First-principles data

At the HISS level, a Sb-on-Hf substitution (Sb_Hf) in ZrHfO4 (Pc, No. 7) (N↑ − N↓ equivalent to 1 μB at q = 0 and 0 μB at q = -1) (remark: one charge is never the lowest (negative U)) shows a mass-weighted atomic displacement between the relaxed 0 and -1 charge states of 2.33 amu^½ Å and a peak atomic displacement for the 0/-1 charge-state pair of 0.19 Å.
According to DFT (r2SCAN), a Pt-on-Al substitution (Pt_Al) in AlN (N↑ − N↓ equivalent to 2 μB at q = +1 and 3 μB at q = 0) has a mass-weighted atomic displacement between the relaxed +1 and 0 charge states of 3.07 amu^½ Å and a peak atomic displacement for the +1/0 charge-state pair of 0.25 Å.
According to HISS, a defect pair of a substitutional Ge impurity and a substitutional Te impurity (Ge_Si–Te_Si) in Si (N↑ − N↓ equivalent to 1 μB at q = +1 and 0 μB at q = 0) (remark: depends on the cell's size) has a mass-weighted atomic displacement between the relaxed +1 and 0 charge states of 0.38 amu^½ Å and a peak atomic displacement for the +1/0 charge-state pair of 0.03 Å.
According to DD-r2SCAN, Ti on Hf's site next to interstitial H in monoclinic HfO2 (P21/c) (net spin 1 μB at charge 0 and 0 μB at charge -1, in a metastable form at charge 0) (remark: one charge is never the lowest (negative U)) has a mass-weighted atomic displacement between the relaxed 0 and -1 charge states of 4.76 amu^½ Å and a peak atomic displacement for the 0/-1 charge-state pair of 1.11 Å.
According to DD-r2SCAN, a Tc-on-Zr substitution (Tc_Zr) in monoclinic ZrO2 (P2_1/c, No. 14) (N↑ − N↓ equivalent to 3 μB at q = 0 and 2 μB at q = -1) has a mass-weighted atomic displacement between the relaxed 0 and -1 charge states of 1.26 amu^½ Å and a peak atomic displacement for the 0/-1 charge-state pair of 0.13 Å.
At the DD-r2SCAN level, a defect pair of an O-on-As substitution and an As vacancy (O_As–V_As) in GaAs (total spin moment of 0 μB in the +2 charge state and 1 μB in the +1 charge state, with a metastable structure in the +2 charge state) (remark: one charge is never the lowest (negative U)) shows a mass-weighted atomic displacement between the relaxed +2 and +1 charge states of 7.53 amu^½ Å and a peak atomic displacement for the +2/+1 charge-state pair of 0.62 Å.
At the DFT (r2SCAN) level, B on Ga's site next to Li on Ga's site in wurtzite GaN (P63mc) (net spin 1 μB at charge +1 and 0 μB at charge 0, in a metastable form at charge 0) (remark: the same atoms are lower as another defect; the spin is unsure) shows a mass-weighted atomic displacement between the relaxed +1 and 0 charge states of 3.76 amu^½ Å and a peak atomic displacement for the +1/0 charge-state pair of 0.44 Å.